Computed values

With RPBE ΔSCF on r2SCAN+rVV10 geometries, we obtain for a surface Ir atom (bonded to H and 9 Ir; 1.2 Å below the adsorbate-free surface's top heavy atom) beside reacted B2H6 (split into B2H4 (on Ir and O) and 2 × H (on Ir)) on (2×2) phase of fcc-site O on Ir(111) at 1/4 ML coverage (coverage 0.98 per nm²) (remark: its lab check passed, but had no case like this; other products may be lower) an Ir 4f7/2 core-electron binding energy (CEBE) from EF on a scale anchored to one measured line of 60.42 eV and an Ir 4f7/2 binding energy shift relative to the substrate peak of -0.39 eV.